Simulation summary

Task: estimate the DFT-PBEsol result for KMnFeAs2 (space group #67).
Answer: heat of formation -0.31 eV atom⁻¹

Q: What does HSE06@PBE give for WMoO4 (space group #187)?
A: The calculated largest gap near EF is 1.228 eV and the calculated highest occupied to lowest unoccupied eigenvalue gap is 1.228 eV.